Calculated properties

Within r2SCAN meta-GGA, cadmium silicon diphosphide (CdSiP2) (I-42d, no. 122) is found to have a conduction band edge slope dE_c/dT at room temperature with fixed lattice parameters of -0.18 meV/K, a zero-point renormalization of the conduction band minimum at fixed lattice parameters of -36 meV and an electron–phonon renormalisation of the conduction band minimum at room temperature with fixed lattice parameters of -73 meV.